DFT results

Mg8AuAl2 (0 0 1) surface [Immm], film 21.4 angstroms in thickness by DFT (PBEsol) → work function Φ 3.94 eV